Calculated properties

antiperovskite Sc3InN (Pm-3m, #221) by r2SCAN meta-GGA => heat of formation -1.27 eV atom⁻¹
calcium scandium oxide (CaSc2O4) (Fd-3m, #227) by DFT (PBEsol) => bulk modulus K 144 GPa